Calculated properties

According to r2SCAN, triclinic Cr5Re [P-1] has a cell volume per atom of 12.0 Å³/atom.
At the PBEsol level, rhombohedral NaK4At5 [R-3m] shows a theoretical direct band gap of 2.773 eV.
At the HSE06 level, a neutral Hf-on-Al antisite in Hf4AlGe7 [C2] (48-atom cell) shows a density of electronic states g(E) within roughly 0.4 eV on either side of the Fermi level of 0.223 states/eV per atom.
At the HSE06 level, a neutral Pt vacancy (V_Pt) in hexagonal PtRh5 [P-62m] (supercell of 36 atoms, under rhodium-rich conditions) (remark: doubtful: it includes the strain energy of another functional's geometry) shows a defect formation energy of 1.76 eV.
At the SOGGA level, the (100) face of tetragonal RuNiLaGe2 [I-4m2] (8.1 Å thick layer) (remark: doubtful: the cells may differ in a second way, such as a distortion that only some of them made, so their differences needn't come from the stated change) shows a density of electronic states g(E) within roughly 0.2 eV on either side of the Fermi level of 0.600 states/eV per atom.
According to HSE06, orthorhombic AuRbSe [Cmcm] has a theoretical band gap Eg of 2.65 eV.
At the LDA level, the (100) face of orthorhombic Ni5ZrB2 [Immm] (8.4 Å thick layer) shows a density of electronic states g(E) within roughly 0.2 eV on either side of the Fermi level of 0.535 states/eV per atom.
At the optB86b-vdW level, monoclinic Al2Ga3In3Sb8 [Cm] shows a theoretical gap between the highest occupied and lowest unoccupied levels of 0.000 eV.
At the r2SCAN level, the (100) face of triclinic AgBaF5 [P-1] (8.3 Å thick layer) shows a CBM depth below vacuum of 5.66 eV.
At the r2SCAN+SOC level, Sc5SnBi4 [I4/m] shows a density of electronic states g(E) within roughly 0.2 eV on either side of the Fermi level of 0.261 states/eV per atom.
According to MVS, tetragonal CoNbTi2 [P4/mmm] has a density of electronic states g(E) within roughly 0.2 eV on either side of the Fermi level of 1.031 states/eV per atom and an average vF of 2.786 10⁵ m/s.
According to r2SCAN+rVV10, a neutral Sn-on-Al antisite (Sn_Al) in orthorhombic Al2SnO4 [Ama2] (periodic cell with 42 atoms) has a total magnetic moment per cell of 1 μ_B and a largest on-site spin moment of 0.173 μ_B.
According to r2SCAN, tetragonal NbFr2SeBr5 [I4mm] has an E_f of -1.59 eV/atom.
According to r2SCAN, a neutral As-on-Pd antisite (As_Pd) (11-fold site) in tetragonal Pd5ZrAs [P4/mmm] (periodic cell with 28 atoms) has an average displacement of first-nearest-neighbor atoms away from the defect site of 0.043 Å and a maximum atomic displacement in the host lattice of 0.134 Å.
At the r2SCAN level, orthorhombic Au3Pt2Cr3 [Cmmm] (remark: not the ground state) shows an E_f of -0.10 eV/atom.
According to PET-OMat-S (machine-learned potential), a neutral Hg vacancy in ZrHgS2 [R-3m] (28-atom cell, from the pure elements) (remark: doubtful: it relaxed to a cell whose proportions differ from the given one's by over 8%) has a defect formation energy of 0.07 eV.
At the optB88-vdW level, the (0001) face of hexagonal Sn3Co2 [P63/mmc] (12.6 Å thick layer) shows a density of electronic states g(E) within roughly 0.2 eV on either side of the Fermi level of 0.708 states/eV per atom.
At the r2SCAN+D3(BJ) level, a neutral In vacancy (V_In) in β-InSe (periodic cell with 32 atoms) (remark: doubtful: the moment doesn't fit the electron count, so bands are partly filled on this k-mesh) shows a total magnetic moment per cell of 0.654 μ_B and a largest on-site spin moment of 0.048 μ_B.
According to r2SCAN+SOC, tetragonal Pd12NbZrSb2 [I4/mmm] has a theoretical band gap Eg of 0.00 eV.
According to PET-OMat-S (machine-learned potential), Cd replacing Bi (Cd_Bi) in anti-ThCr2Si2-type BiLa2O2 (1-in-5 replacement) has an energy of substitution of 0.72 eV.
According to r2SCAN+SOC, the (10-10) face of trigonal Tl2PdF6 [P-3m1] (10.2 Å thick layer) has a theoretical direct band gap of 2.098 eV.
At the PBEsol level, Y2RuF2 [I4/mmm] shows a density of electronic states g(E) within roughly 0.2 eV on either side of the Fermi level of 0.218 states/eV per atom.
At the LDA level, the neutral Se self-interstitial (Se_i) in tetragonal MnSe [I-4m2] (supercell of 32 atoms, under selenium-rich conditions) (remark: doubtful: it includes the strain energy of another functional's geometry) shows a defect formation energy of 0.93 eV.
At the OFR2 level, Sn substituting for Bi in Pt2BiSe3 [R-3m] (1 in 4) shows a density of electronic states g(E) within roughly 0.4 eV on either side of the Fermi level of 0.430 states/eV per atom.
According to r2SCAN, a neutral Cs vacancy (V_Cs) (11-fold site) in orthorhombic Cs2Sb [Pnma] (periodic cell with 48 atoms) has an average displacement of first-nearest-neighbor atoms away from the defect site of -0.130 Å and a maximum atomic displacement in the host lattice of 0.612 Å.
At the mBEEF level, Sn replacing As (Sn_As) in orthorhombic ScAsS3 [Pnma] (1-in-8 replacement) (remark: doubtful: it includes the strain energy of another functional's geometry) shows an energy of substitution of -0.11 eV.
At the r2SCAN+SOC level, a neutral Si vacancy in HfTa3Si2 [Fmm2] (36-atom cell, from the pure elements) (remark: doubtful: it includes the strain energy of another functional's geometry) shows a defect formation energy of 3.80 eV.
At the PBEsol level, a neutral Ge-on-Se antisite (Ge_Se) (site 3 of 5) in monoclinic SnGe5SSe5 [Pm] (24-atom simulation cell, with respect to the elemental phases) (remark: doubtful: it relaxed to a cell whose proportions differ from the given one's by over 8%) shows a defect formation energy of 1.45 eV.
At the TASK level, the (110) face of tetragonal CuMnZr2 [P4/mmm] (9.0 Å thick layer) shows a WF of 3.64 eV.
At the PBEsol+SOC level, the (111) surface of Co [Fm-3m] (6.0 Å film) shows a WF of 5.17 eV. Experimentally, Co (fcc, Fm-3m) has a work function of 5 eV.
At the HSE06 level, triclinic Sn2Zn2Cu4TeS5Se2 [P1] (intermediate pair) shows a length of lattice vector a of 7.942 Å, a cell length b of 10.49 Å, a c-axis lattice parameter of 10.48 Å and a minimum Te–Te separation of 4.266 Å.
According to r2SCAN, Cl replacing C (Cl_C) (site 4 of 4) in trigonal NbTa7C4 [P3m1] (1-in-16 replacement) has an energy of substitution of 4.75 eV.